HfTiCSb in P-6m2
functional: PET-OMat-S (machine-learned potential)
formation energy from the elements: -0.73 eV/atom

AgInSn in P2/m
functional: GGA-PBEsol
formation energy from the elements: -0.02 eV/atom

Fr4ZnAs2 in R-3m
functional: SCAN
remark: doubtful: it includes the strain energy of another functional's geometry
formation energy from the elements: -0.50 eV/atom

Ti2WSi6 in C222
functional: SCAN+rVV10
formation energy from the elements: -0.47 eV/atom

ScTiB4 in P6/mmm
functional: HSE
remark: doubtful: it includes the strain energy of another functional's geometry
formation energy from the elements: -1.03 eV/atom

Sr3GeN3 in R-3
functional: HSE
formation energy from the elements: -0.63 eV/atom

AgHS in Aem2
functional: RPA@r2SCAN
formation energy from the elements: -0.15 eV/atom

PbRu2O6 in P-31m
functional: GAM
formation energy from the elements: -0.74 eV/atom

NbNiCuAl in P63mc
functional: HSE
formation energy from the elements: -0.28 eV/atom

Ti2Al in P-62m
functional: RPA@r2SCAN
formation energy from the elements: -0.26 eV/atom

CaCd5As4 in P-3m1
functional: LAK
remark: doubtful: it includes the strain energy of another functional's geometry
formation energy from the elements: -0.38 eV/atom

MnV3P2 in I4mm
functional: PET-OMat-S (machine-learned potential)
formation energy from the elements: -0.65 eV/atom